Simulation summary

At the WC level, CoCuAl<sub>2</sub> (R3m, #160) shows an electronic DOS in a window of about ±0.2 eV centered on the Fermi energy of 0.774 states/eV per atom, a Fermi velocity averaged over the Fermi surface of 3.085 10⁵ m/s, a spin polarization near the Fermi level of -49.21 % and a largest on-site spin moment of 1.054 Bohr magnetons.
According to MACE-MPA-0 (machine-learned potential), TiTaCo6 (P4/mmm) has a ΔE<sub>f</sub> of -0.25 eV/atom.
According to DFT (PBE), CuSc<sub>2</sub>Al<sub>3</sub>O<sub>8</sub> (P1, #1) has a theoretical density of 3.938 g/cc, a mean distance to the closest neighbouring atom of 1.871 Å, an a of 3.220 Å, a unit-cell parameter b of 5.666 Å, a c of 8.536 Å and an average Sc-site bond length (6 nearest neighbors) of 2.142 Å.
According to DFT (PBE), YScTa<sub>2</sub>O<sub>8</sub> (I-4, #82) has a conduction-band effective mass of 2.80 m_e.